At the r2SCAN level, ZrCu3Cs2F12 (space group R-3m, rhombohedral) (remark: without LO-TO splitting) shows a highest phonon wavenumber at q = 0 (without LO–TO splitting) of 577 cm-1.
At the r2SCAN level, FeB-type PtY shows a centroid of the Y-projected phonon DOS of 138 cm-1 and a centroid of the Pt-projected phonon DOS of 85 cm-1.
At the r²SCAN+U level, MnSO3 (space group R-3, rhombohedral) (temperature: 300 K) shows a frequency at which the normalised accumulated lattice thermal conductivity reaches 50% of 53 cm-1 and a frequency at which the normalised accumulated lattice thermal conductivity reaches 90% of 141 cm-1.
According to HSE06 with spin–orbit coupling, Cd2CaAs2 (space group P-3m1, trigonal) has a Seebeck coefficient at zero doping and T = 600 K of -492 μV/K and a Seebeck coefficient at zero doping and T = 900 K of -320 μV/K.
According to r2SCAN, RuNb3Ti2 (space group P6_3/mmc, hexagonal) has an electrical resistivity at 300 K of 47 micro-ohm cm.
At the r2SCAN level, Zn2CuBa2P3 (space group P6_3/mmc, hexagonal) (temperature: 300 K) shows a κ_ph of 4.0 W m-1 K-1, a lattice thermal conductivity without isotope scattering of 4.0 W m-1 K-1, a lattice thermal conductivity of a polycrystal with 100 nm grains of 2.7 W m-1 K-1, a lattice thermal diffusivity α_L of 2.3 mm²/s, a volumetric heat capacity at constant volume of 1.73 MJ/(m³ K) and a heat-capacity-weighted anharmonic phonon linewidth as a percentage of frequency of 2.4.
At the r2SCAN level, AlLi3SiO5 (space group Pna2_1, orthorhombic) (temperature: 300 K) shows a median mean free path of heat-carrying phonons of 75 nm, a v_median of heat-carrying phonons of 4.5 km s⁻¹ and a median phonon lifetime (heat-carrying modes) of 16 ps.
At the r2SCAN level, Li6Zr6HCl18 (space group P1) (remark: without LO-TO splitting) shows a highest phonon wavenumber at q = 0 (without LO–TO splitting) of 814 cm-1.